{"formula": "W2RuNi", "sg": "I4/mmm", "xc": "r2SCAN", "average volume per atom [Å^3/atom]": 13.9}
{"formula": "NbNi2", "sg": "Cmcm", "case": "-0.8% (001) biaxial strain", "xc": "PBEsol", "calculated bandgap [eV]": 0.00}
{"formula": "Sr3SbBr3", "sg": "Pm-3m", "xc": "r²SCAN+SOC", "average volume per atom [Å^3/atom]": 38.0}
{"formula": "TaRu2Si", "sg": "P4/mmm", "xc": "PET-MAD-S 1.6 (machine-learned potential)", "bulk modulus B [GPa]": 220}